Calculated properties

Mg3Zn3S2Te4 (Cm, no. 8), neutral Te-on-Zn antisite (site 2 of 3), 36 atoms/cell by SCAN+rVV10 -> calculated largest eigenvalue gap in the neighborhood of the Fermi level 1.052 eV, calculated energy separation between the highest filled and lowest empty states 1.052 eV
MoIr (P4/mmm, no. 123) by r²SCAN -> heat of formation -0.31 eV per atom
Y2Cr2CSi2 (C2/m), (100) surface, 4.3 Å film by r2SCAN+rVV10 -> DOS within ~0.2 eV of E_F 0.463 states/eV per atom, near-E_F spin polarization 48.67 %, largest local magnetic moment (spin contribution) 2.938 μB
Nb5Se2 (I4/mmm, no. 139) by PBEsol+DMFT -> largest paramagnetic-state d-shell local moment at long times 0.098 μB, largest instantaneous d-shell magnetic moment 1.731 μB, quasiparticle mass renormalisation 1.110
Ti2TaNi2Al5 (P4/mbm), neutral Al-on-Ti antisite, 40-atom cell, from the pure elements by r²SCAN -> ΔE_f 0.61 eV
BaMg2AgGe (I4mm, no. 107), Si-on-Ge substitution, 1 in every 5 substituted by r²SCAN -> unit cell dimension a 4.574 Å, c lattice constant 12.16 Å, average distance from the dopant site to its 5 nearest neighbors 2.746 Å, change in average atomic volume -0.280 %
Pt2GeSn (Pmmn, no. 59), (001) face, 13.7-Å-thick slab by optB88-vdW -> surface energy 0.83 J/m^2
Ba2GeTe4 (P2_1/m, no. 11) by PBEsol -> transverse elastic wave velocity in the polycrystal 1.347 km/s, elastic-constant Debye temperature T_D 135.6 K
InAlSe2 (P-1, no. 2) by PET-MAD-S 1.6 (machine-learned potential) (remark: without LO-TO splitting) -> top zone-centre optical mode 429 cm-1
Hf3ZrC2Sn2 (P3m1, no. 156), (11-20) face, 6.6-Å-thick slab by HSE06 -> calculated bandgap 0.00 eV
LaPtPdIn (R3m), Ag substituting for In, 1 in 8 by PET-OMAD-S (machine-learned potential) -> substitution energy E_sub 0.87 eV
BaSrAu2Sn (C2, no. 5) by r²SCAN -> calculated density 8.444 g cm⁻³, mean nearest-neighbor separation 3.066 Å, average distance between Ba and its 15 nearest neighbours 3.688 Å, average distance between Sr and its 15 nearest neighbours 3.683 Å
Ru5Ni3 (P-6m2), (11-20) surface, 4.0 Å film by HSE06 (remark: doubtful: it includes the strain energy of another functional's geometry) -> surface energy 2.92 J/m^2
CaAu2SiS4 (I222) by HSE06 -> median energy of optical transitions 6.602 eV
LaIr (P6_3/mmc, no. 194) by PBEsol -> average volume per atom 24.3 Å3/atom
BiIn3S6 (P21/m), (010) surface, 5.8 Å film by PBEsol -> ionisation energy 5.52 eV
SrRhO4 (C2/c) by MACE-MPA-0 (machine-learned potential) -> bulk elastic modulus 64 GPa
Ru7B3 (P63mc) by r2SCAN+SOC -> DOS within ~0.4 eV of E_F 0.819 states/eV per atom
Y3Al2 (P4/mbm) by HSE06 -> DOS within ~0.4 eV of E_F 0.793 states/eV per atom
Co4Ni (Immm, no. 71) by LDA (VWN) -> DOS within ~0.2 eV of E_F 1.115 states/eV per atom, near-E_F spin polarization -70.42 %, largest local magnetic moment (spin contribution) 1.630 μB
ScHfN (P3m1, no. 156), (11-20) face, 6.4-Å-thick slab by optB88-vdW (remark: doubtful: it includes the strain energy of another functional's geometry) -> surface energy 2.03 J/m^2
In5Al3As2Sb6 (Pm, no. 6) by HSE06 -> calculated largest eigenvalue gap in the neighborhood of the Fermi level 0.655 eV, calculated energy separation between the highest filled and lowest empty states 0.655 eV
Ca4Pb6As6O24BrCl (P-3) by MACE-MPA-0 (machine-learned potential) -> average volume per atom 16.2 Å3/atom
NbOBr2 (P-1, no. 2), 2D form, 1L by rev-vdW-DF2 -> electron affinity (EA) 5.10 eV
AlPSe3 (R3) by rVV10 -> calculated bandgap 0.40 eV
ZrPdAg (P6_3/mmc, no. 194) by PBEsol -> average volume per atom 17.6 Å3/atom
ZnAl4As4Se (R3m, no. 160), (11-20) face, 6.0-Å-thick slab by sX-LDA -> electron affinity (EA) 5.00 eV
Sc6IrO12 (R-3), neutral Ir interstitial, 38-atom cell by LDA -> total spin magnetic moment of the cell 1.006 μB, largest local magnetic moment (spin contribution) 0.438 μB
Ti3TaGe2Si6 (C222, no. 21), neutral Ta-on-Ti antisite (next to 4 Ge and 6 Si), 48 atoms/cell by PBEsol -> DOS within ~0.4 eV of E_F 0.279 states/eV per atom
Mg2ZnO3 (P4_2/mmc, no. 131), Cd-on-Zn substitution, 1 in every 8 substituted by SCAN0 -> calculated largest eigenvalue gap in the neighborhood of the Fermi level 4.443 eV, calculated energy separation between the highest filled and lowest empty states 4.443 eV
TiTa2Mo5 (I4/mmm, no. 139), neutral Ta vacancy, 32 atoms/cell by PBEsol -> DOS within ~0.4 eV of E_F 0.846 states/eV per atom
Sc2Ge3Te6 (Cm, no. 8), Se-on-Te substitution (site 3 of 6), 1 in every 18 substituted by r2SCAN+rVV10 -> unit cell dimension a 7.032 Å, b lattice parameter 4.060 Å, c lattice constant 22.13 Å, average distance from the dopant site to its 3 nearest neighbors 2.637 Å, change in average atomic volume -0.320 %